r²SCAN predicts that Mn₃Os₁₃ (Amm2, #38) has a maximum on-site magnetic moment of 3.23 μB, a Js of 0.10 T, a Fermi-level spin polarization magnitude of 9 % and an energy of the lowest non-ferromagnetic order relative to the ferromagnetic state of -138 meV per magnetic atom.

r²SCAN predicts that the (111) surface of Nb₃Ni (Pm3̄n, #223) (without spin polarization) has an electron work function of 3.8 eV.